Computed values

* Ge3AsO4F3 (R3, No. 146): DFT-LDA theoretical E_gap 3.7 eV
* Al2PtNi (P4/mmm, No. 123), shear strain of +3% between the [100] and [001] directions: PET-OMat-S (machine-learned potential) E_strained − E_unstrained 3.543 meV/atom, shear stress 2.782 GPa
* Ru11Si5 (Pm-3m, No. 221): r²SCAN total magnetic moment per atom 0.3 μB/atom
* Tl2Hf5N3 (R-3m, No. 166): SOGGA (remark: doubtful: it includes the strain energy of another functional's geometry) formation enthalpy -1.3 eV atom⁻¹
* VS2 (Fd-3m, No. 227): GGA-PBEsol density of electronic states g(E) within roughly 0.4 eV on either side of the Fermi level 0.643 states/eV per atom, spin polarisation of the electronic states near the Fermi level 3.60 %, max. atomic spin moment ms 0.195 Bohr magnetons
* Fe6PtCo (P-6m2, No. 187): r2SCAN+rVV10 (remark: not the ground state) theoretical E_gap 0.0 eV
* Al7Co2Nb2Ta (Cm, No. 8): GGA-PBEsol average volume per atom 15 Å³ per atom
* Cd3PbSeTe3 (Pmm2, No. 25): PET-OMat-S+D3(BJ) (machine-learned potential) formation enthalpy -0.3 eV atom⁻¹
* Co2Ge (Pnma), +1.6% uniaxial strain along [010]: GGA-PBEsol density of electronic states g(E) within roughly 0.4 eV on either side of the Fermi level 1.068 states/eV per atom, spin polarisation of the electronic states near the Fermi level -26.80 %, E_strained − E_unstrained 1.871 meV/atom, σ (uniaxial, tension positive) 3.682 GPa
* WZn2MnO6 (P1, No. 1), up-up-down spin configuration: r²SCAN max. atomic spin moment ms 4.388 Bohr magnetons, energy relative to the ferromagnetically initialized state -10.57 meV per Mn atom
* Ni2KSe2 (I4/mmm, No. 139): GGA-PBEsol density of electronic states g(E) within roughly 0.2 eV on either side of the Fermi level 1.084 states/eV per atom, Hill-averaged shear modulus GH 20.59 GPa, E_Hill 53.75 GPa, second-order elastic constant C11 92.90 GPa, second-order elastic constant C12 28.43 GPa, second-order elastic constant C13 35.01 GPa
* Ti6MoNb (P4/mmm, No. 123): r²SCAN (remark: doubtful: the cell is unstable against strain in DFT) second-order elastic constant C44 36.27 GPa, Poisson's ratio (Hill) 0.433
* V5Te4 (I4/m, No. 87), at 1.5 gigapascals: BEEF-vdW (remark: doubtful) total magnetic moment per atom 0.5 μB/atom
* ZrAuAl (Imma): GGA-PBEsol formation enthalpy -0.6 eV atom⁻¹
* GaFeMn (Pnma, No. 62): r²SCAN average volume per atom 13 Å³ per atom
* Mo (Pm-3n): GGA-PBEsol a 4.992 angstrom, ρ 10.25 g/cc, avg. NN distance rNN 2.569 angstrom; vs expt.: Mo (Im-3m): density 10220 kg/m³ (>99% pure)
* Ca2Sr2SiGe (Imma, No. 74), +1.5% (001) biaxial strain: CHGNet 0.3.0+D3(BJ) (machine-learned potential) (remark: doubtful: it relaxed to a cell whose proportions differ from the given one's by over 8%) average volume per atom 31 Å³ per atom
* InAs (P-6m2, No. 187): HISS+SOC (remark: doubtful) mean Fermi velocity ⟨vF⟩ 12.36 10⁵ m/s
* Co3Pd2Pt3 (P3m1): optB88-vdW density of electronic states g(E) within roughly 0.2 eV on either side of the Fermi level 1.052 states/eV per atom, spin polarisation of the electronic states near the Fermi level -60.36 %, max. atomic spin moment ms 1.910 Bohr magnetons
* Sb3Ga3N5As (P3m1, No. 156), +0.5% (0001) biaxial strain: rev-vdW-DF2 density of electronic states g(E) within roughly 0.4 eV on either side of the Fermi level 0.256 states/eV per atom, E_strained − E_unstrained 0.540 meV/atom, ⟨σ∥⟩ (tension positive) 1.066 GPa
* PbSnGe4Si10 (Amm2, No. 38), +1.5% (010) biaxial strain: r²SCAN longest Pb–X distance (X = first-shell neighbor) 2.642 angstrom, strain perpendicular to the (010) plane -0.640 %
* ZnAu2Mg3 (Cmmm, No. 65), uniaxial [010] strain of -1%: GGA-PBEsol average volume per atom 17 Å³ per atom
* Al3B3N3SbP2 (P31m, No. 157), (0001) in-plane biaxial strain of +1.5%, no out-of-plane cell relaxation: GW (G₀W₀@HSE06) theoretical direct gap Eg,dir 1.702 eV, median photon energy of the optical transitions 6.891 eV
* SnHg2Zn2Se5 (R3m): GGA-PBEsol average volume per atom 27 Å³ per atom